DFT results

We ran RPBE ΔSCF on r²SCAN+rVV10 geometries on a C atom (in C3H5O2; bonded to 3 H and C) of reacted EtCOOH (split into C3H5O2 (on Ti) and H (on Ti)) on bare TiN (100) substrate (coverage 0.86 × 10¹⁴ cm⁻²) (remark: its lab check passed, but had no case like this; other products may be lower; the hole is probably overscreened in this small cell; a charge-transfer final state, so the main line may lie higher) and found that its C 1s XPS peak position on a Fermi-referenced binding-energy scale calibrated with one measured line is 286.06 eV.

We ran DD-PBE0 on HSE06 geometries on a vacancy on the Hf sublattice (VHf) in hafnon (hafnium(IV) silicate) (charge -3, spin 1/2, about Cs symmetry, nucleus: O with 1 Si at 1.61 Å and 2 Hf at 2.13 to 2.30 Å, 2.74 Å from the atom with the most spin, mean of 2 alike) (remark: this charge is never the stable one) and found that its isotropic ¹⁷O hyperfine constant A$_{iso}$ is -1.12 MHz, its electron–nuclear dipolar coupling constant T for ¹⁷O (A∥ = A$_{iso}$ + 2T) is -4.00 MHz and its spin-up minus spin-down electron count in the atom's Voronoi cell is 0.019 electrons.

When a Ga atom (bonded to 4 O at 1.81 to 1.98 Å) in amorphous 1:1:4 indium-gallium-zinc oxide (defect-free, melt-quenched sample 2) is calculated with DFT (r2SCAN) (remark: such values missed their lab check; a learned potential made the glass; the sign means little, as η is near 1), the gallium-71 quadrupolar coupling C_Q is -23.5 MHz and the EFG asymmetry parameter η is 0.96.

When the gas-phase protolysis Ga(CH3)3 + HCOOH → Ga(HCOO)(CH3)2 + CH4 is calculated with PW6B95-D3(BJ)//ωB97X-D3(BJ), the heat of reaction ΔH at 298 K is -159.9 kJ/mol.

When the gas-phase dissociative ionization e⁻ + ZnMeI → ZnMe⁺ + I + 2 e⁻ is calculated with ωB97M-V//ωB97X-D3(BJ) (remark: not checked against measurements), the thermochemical threshold E$_{th}$(0 K) is 10.67 eV.

When cation-codoped polar orthorhombic Hf$_{0.5}$Zr$_{0.5}$O$_2$ containing Al (12.5% of cation sites) and Nb (12.5% of cation sites) (cell and ions relaxed to zero stress, single Hf$_{12}$Zr$_{12}$Al$_4$Nb$_4$O$_{64}$ SQS cell) is calculated with DFT (PBEsol) (remark: not checked against measurements; uncertain, as one strain is very soft), the bulk modulus K (VRH) is 141 GPa and the Hill-averaged shear modulus is 79 GPa.

We ran DD-r²SCAN on the Mg–vacancy complex (MgHf–VO) in m-hafnium(IV) oxide (ground-state configuration in each charge state) (remark: the supercell may bias an open shell's anisotropy; a doubtful electronic state; not checked against measurements) and found that its lowest principal elastic dipole moment at charge -1 and E$_F$ = E$_v$ (positive sign: defect expands the lattice) is -5.6 eV, its elastic dipole P$_{mid}$ (intermediate eigenvalue, positive for outward expansion of the crystal), charge -1, E$_F$ = VBM is -2.7 eV and its maximum principal elastic dipole, charge -1, E$_F$ − E$_{VBM}$ = 0 (positive for expansion) is 3.9 eV.

We ran transition-state theory on ωB97M-V//r²SCAN+rVV10 on the reaction O-[C3H9Si]* + InMe3 → O-InMe2* + [C3H9Si]Me (InMe3 = trimethylindium) at a full inhibitor layer of (dimethylamino)trimethylsilane (bound by SiMe3(NMe2) + H* → SiC3H9* + C2H7N; 2.8 per nm²), less one molecule per cell, on a-SiO$_2$ with a surface OH coverage of 4.1 per nm² (surface cell area 1.45 nm², p = 10 Pa) (remark: not checked against measurements; one patch of a glass that a learned potential made; the slab has a lower form; with estimated vibrations) and found that its log10 of the net turnover frequency in s⁻¹ at 150 °C, neglecting competing reactions is -19.3, its log10 of the net turnover frequency in s⁻¹ at 250 °C, neglecting competing reactions is -16.0 and its log10 of the net turnover frequency in s⁻¹ at 350 °C, neglecting competing reactions is -13.7.

We ran transition-state theory on rev-vdW-DF2//r²SCAN+rVV10 on the reaction O-H* + SiMe2(NMe2)2 → O-SiMe2(NMe2)* + HNMe2 (SiMe2(NMe2)2 = bis(dimethylamino)dimethylsilane) on a-TiO$_2$ with a surface OH coverage of 4.1 per nm² (surface cell area 1.46 nm², p = 10 Pa) (remark: this method missed its lab check on sticking probabilities; one patch of a glass that a learned potential made; the saddle may be that of another motion) and found that its Arrhenius parameter E$_a$ for the rate constant from the adsorbed state at 250 °C is 0.40 eV, its decadic logarithm of the rate coefficient in s⁻¹ for reaction out of the adsorbed state at 250 °C is 7.6, its lg(k$_{rev}$/s⁻¹), T = 250 °C is -0.8 and its decadic logarithm of the reaction probability per incident molecule at 250 °C is -3.6.

When Pt_Si in RhSi(011) (MnP type, Si termination, depth 2.6 Å) (lattice parameters b < a < c) is calculated with rev-vdW-DF2 (remark: this method missed its lab check on pure metals), the Pt-for-Si substitution energy vs. solid platinum and silicon is 2.91 eV and the segregation energy E$_{seg}$ with respect to the same type of site at a depth of 4.2 Å (negative if this site is favoured) is -0.11 eV.

When the etch step (*Ge)(*GeH)(*Si)Si(OH) + H2O(g) → (*Ge)(*GeH)Si(OH)2 + *SiH (H2O breaking the Si-Si back bond) on Si0.5Ge0.5(100), with OH on each dimer's Si and H on its Ge, on alternate sides of the row (at the Si that starts bonded to O at 1.66, Si at 2.36, Ge at 2.40 and Ge at 2.47 Å, whose 2.36 Å bond breaks, 1.22 nm² cell) is calculated with HSE06-D3(BJ)//r²SCAN+rVV10 (remark: not checked against measurements; one random arrangement of the alloy), the ΔE$_{ads}$ prior to reaction (< 0 when bound) is -0.65 eV and the energy of reaction (infinitely separated reactants to product) is -0.45 eV.

We ran rev-vdW-DF2 on the bond scission of adsorbed BHCl that gives BCl* and H* on iridium (111) (remark: the saddle is mainly another motion than the bond's breaking) and found that its B-H separation at the saddle point for the dissociating bond is 1.22 angstrom, its absolute value of the transition-state imaginary frequency, frozen slab is 311 cm^-1, its Q$_{ads}$^TS (Bader, net) is 0.04 e and its zero-point energy correction to the forward activation energy is -0.03 eV.

We ran HSE06 on r²SCAN+rVV10 geometries on zinc blende AlN with Hf on 12.5% of the cation sites and compensating vacancies on 4.17% of the cation sites (stress-free, one quasi-random Al40Hf6N48 cell) (remark: this method missed its lab check) and found that its calculated band gap (counting any defect levels) is 2.86 eV.

When Cu impurity in titanium(IV) carbide (TiC) [Fm$\bar{3}$m, No. 225] (rich limits from the elemental reference phases or the onset of spontaneous vacancy formation, neglecting secondary compound phases) is calculated with DFT (r2SCAN) (remark: not checked against measurements), the equilibrium activation energy for diffusion by the interstitial mechanism, relative to its most stable site (Ti-rich limit) is 4.81 eV and the equilibrium activation energy for diffusion by the interstitial mechanism, relative to its most stable site (C-rich limit) is 4.01 eV.

When the reaction Cu* + CH3CN(g) → Cu(CH3CN)* at a top Cu atom (originally bonded to 4 Cl) on CuCl$_2$ surface with (001) orientation (in-plane supercell area: 1.67 nm2) is calculated with rev-vdW-DF2//r²SCAN+rVV10 (remark: not checked against measurements; a lower magnetic state may exist; a state may be metastable; another spin state is close in energy; includes a change of distant moments; its electronic state is in doubt), the reaction energy of the ligand uptake step is -0.30 eV.

When a rocksalt SrO/BaO (110) superlattice (period: 1 + 1 cation planes, stress: zero, space group: P4mm) is calculated with r²SCAN+rVV10 (remark: not checked against measurements), the calculated band gap is 2.54 eV.

When a supported Rh_3 cluster on bare α-MoO$_3$(010) (most favorable stacked or standing-up configuration) is calculated with r²SCAN+rVV10 (remark: may include a change of the surface itself; an atom lies within the surface), the minimum intra-cluster Rh-Rh bond length is 2.64 angstrom, the shortest distance to a surface O atom is 1.96 angstrom, the cluster net charge from Bader analysis is 1.74 e, the net Hirshfeld spin moment of the cluster is 0.1 Bohr magnetons and the cluster–support adhesion energy, E$_{adh}$ (gas-phase cluster fixed in the adsorbed geometry as reference, positive for binding) is 7.44 eV.

When an isolated pair of neutral Sc and Te atoms (lowest electronic state found, relative to the separate atoms) is calculated with scalar-relativistic LDA (remark: not checked against measurements), the interatomic potential energy U(r) at r = 0.6 Å is 1039.3 eV, the interatomic potential energy U(r) at r = 0.7 Å is 610.9 eV, the interatomic potential energy U(r) at r = 0.8 Å is 384.4 eV, the interatomic potential energy U(r) at r = 0.9 Å is 253.9 eV, the interatomic potential energy U(r) at r = 1 Å is 171.4 eV and the interatomic potential energy U(r) at r = 1.1 Å is 115.7 eV.

When a freestanding nanowire (growth direction [100], diameter 0.62 nm) of niobium monoarsenide (NbAs) [I4$_1$md, No. 109] (6-atom Nb$_3$As$_3$ repeat unit) is calculated with DFT (r2SCAN) (remark: not checked against measurements), the per-atom excess energy E$_{exc}$ vs. bulk (0 K) is 0.956 eV atom⁻¹ and the excess energy per unit nominal surface area at 0 K is 1.35 J/m^2.

When nitrogen incorporated in place of oxygen in an amorphous Ga-Zn-O network (Ga-to-Zn ratio of 1 to 2) (charge 0, with N bonded to Zn at 1.95 Å, Zn at 1.98 Å, Zn at 2.02 Å, Zn at 2.05 Å) is calculated with DFT (r2SCAN) (remark: a learned potential made the glass), the QTAIM charge of that N atom is -1.16 e.

We ran DD-RSH-CAM on a Ti-for-Ga substitution (TiGa) in CuAu-I Ga$_{0.5}$Al$_{0.5}$As (ordered alloy) (remark: this method missed its lab check on levels) and found that its ZPL (h⁺ capture at q = -1) is 1.40 eV, its lattice reorganization energy λ (h⁺ capture, initial q = -1) is 0.15 eV, its ⟨ħω⟩ (h⁺ capture, initial q = -1) is 32 meV, its lower bound to the Huang-Rhys S factor for hole capture at a centre in charge state -1 is 4.6, its classical activation energy for non-radiative capture of a hole by the defect with charge -1 is 2.67 eV and its PL band maximum ħω_max for radiative capture of a VBM hole in charge state -1 is 1.26 eV.

When a Se-for-C substitution (SeC) in 4H-carborundum (4H structure, h site of the C sublattice, defect charge +2, scattering by free carriers omitted, mean over directions) is calculated with r²SCAN + T-matrix and Boltzmann transport (remark: this method missed its lab check on dopants that give free carriers; the defect's scattering is probably a little low; rough, as it's largely extrapolated to long waves), the k$_L$ (300 K, defect conc. 1e21 cm⁻³) is 69.5 W m-1 K-1.

We ran ωB97M-V/SMD//B3LYP-D4 on the aqueous cleavage of the In-O bond of [In(OH)3-OSi(OH)3]⁻ (a cluster model of a silicate of In) by acid hydrolysis with H3O⁺ (3 extra explicit H2O, [etchant] = 1 M, hydrolysis pathway) (remark: this method missed its lab check; the metal has fewer neighbors than in many solids, so may react far more easily than its film; the metal may hold too few waters; ωB97M-V's barriers on metals are below measured ones; forms with a further bridge, which can be much lower, were left out) and found that its gas-phase electronic term ΔE‡_gas of the Gibbs energy of activation at 25 °C is 73.1 kJ/mol, its continuum solvation contribution to the Gibbs energy of activation at 25 °C is -35.4 kJ/mol, its zero-point energy contribution to the Gibbs free energy of activation at 25 °C is -1.5 kJ/mol, its thermal correction to ΔH‡ at 25 °C (ZPE not included) is -3.3 kJ/mol and its -TΔS term in the Gibbs free energy barrier at 25 °C is 6.1 kJ/mol.

We ran rev-vdW-DF2 on substitutional Pt at a site 4.0 Å below the Rh(110) surface (remark: this method missed its lab check on pure metals) and found that its Pt-for-Rh substitution energy vs. solid platinum and rhodium is -0.03 eV and its segregation energy E$_{seg}$ with respect to the same type of site at a depth of 5.2 Å (negative if this site is favoured) is 0.00 eV.